Computed values

SevenNet-0 (machine-learned potential) gives BaIn$_{3}$Mg in I$\bar{4}$m2 (+0.5% biaxial strain in the (001) plane) an E$_{strain}$ of 0.175 meV/atom and a direction-averaged in-plane stress σ$_{ip}$ (positive for tension) of 0.182 GPa.
vdW-DF-cx predicts that GaNiTi in P$\bar{6}$2m (-0.5% biaxial strain in the (10-10) plane) has a DOS near E$_{F}$ (about ±0.2 eV) of 0.670 states/eV per atom.